| crystal | space group | theory | remark | share of the crystal's semilocal gap that the face keeps [%] |
|---|---|---|---|---|
| AgAl$_3$AsPS$_2$ | Pmc2$_1$, orthorhombic | derived from a search for surface states (r²SCAN) | - | 100 |
| In$_2$Si$_2$O$_7$ | P2$_1$/c, monoclinic | derived from a search for surface states (r²SCAN) | - | 84 |
| Mg$_7$Zn$_3$O$_{10}$ | Cmmm, orthorhombic | derived from a search for surface states (r²SCAN) | may differ on a face or cut of like energy | 76 |
| Bi$_4$Ti$_3$O$_{12}$ | I4/mmm, tetragonal | derived from a search for surface states (r²SCAN) | a learned potential puts a cut that couldn't be used 0.13 J/m² lower; the crystal distorts in a learned potential | 100 |
| Ca$_3$MgCdO$_5$ | P1, triclinic | derived from a search for surface states (r²SCAN) | may differ on a face or cut of like energy | 84 |
| ZrMo$_2$O$_8$ | Pmn2$_1$, orthorhombic | derived from a search for surface states (r²SCAN) | may differ on a face or cut of like energy; a learned potential puts a cut that couldn't be used 0.09 J/m² lower | 71 |
| MgCdZn$_2$Be$_4$Te$_8$ | P$\bar{4}$, tetragonal | derived from a search for surface states (r²SCAN) | may differ on a face or cut of like energy | 95 |
| In$_7$Te$_{10}$ | R32, rhombohedral | derived from a search for surface states (r²SCAN+rVV10) | may differ on a face or cut of like energy; a learned potential puts a cut that couldn't be used 0.11 J/m² lower | 90 |
| MgBe4Se2S3 | C2 | derived from a search for surface states (r²SCAN+rVV10) | may differ on a face or cut of like energy | 95 |
| Mg$_2$ZnBeTe$_4$ | Pmn2$_1$, orthorhombic | derived from a search for surface states (r²SCAN+rVV10) | may differ on a face or cut of like energy | 95 |
| ZnInAl$_4$As$_5$Te | Pmn2$_1$, orthorhombic | derived from a search for surface states (r²SCAN) | - | 98 |
| Al2Te3 | Cmc21 | derived from a search for surface states (r²SCAN) | - | 69 |
| Be$_4$ZrN$_4$ | P2/c, monoclinic | derived from a search for surface states (r²SCAN) | may differ on a face or cut of like energy | 100 |
| GaAlAs$_2$ | Pna2$_1$, orthorhombic | derived from a search for surface states (r²SCAN) | may differ on a face or cut of like energy | 90 |
| Ag$_2$ZnBe$_3$Al$_2$Te$_8$ | P1, triclinic | derived from a search for surface states (r²SCAN+rVV10) | may differ on a face or cut of like energy | 100 |
| Ga2Te3 | Cc | derived from a search for surface states (r²SCAN) | - | 80 |
| Zn$_2$Be$_2$Se$_3$S | Pmn2$_1$, orthorhombic | derived from a search for surface states (r²SCAN) | may differ on a face or cut of like energy | 100 |
| ZnAl$_4$As$_4$Te | Cmc2$_1$, orthorhombic | derived from a search for surface states (r²SCAN) | - | 85 |
| Zn$_2$TeS | Cm, monoclinic | derived from a search for surface states (r²SCAN) | may differ on a face or cut of like energy | 100 |
| BeSi$_4$O$_9$ | Aem2, orthorhombic | derived from a search for surface states (r²SCAN) | - | 84 |
| Cu$_2$Ga$_2$W$_3$MoO$_{16}$ | P1, triclinic | derived from a search for surface states (r²SCAN) | may differ on a face or cut of like energy; a learned potential puts a cut that couldn't be used 0.27 J/m² lower | 100 |
| Ba$_2$Ge$_3$SiO$_{10}$ | Pc, monoclinic | derived from a search for surface states (r²SCAN) | - | 95 |
| calcite-type GaBO$_3$ | R$\bar{3}$c, rhombohedral | derived from a search for surface states (r²SCAN) | - | 80 |
| SrMgSbCl | R-3m | derived from a search for surface states (r²SCAN+rVV10) | - | 100 |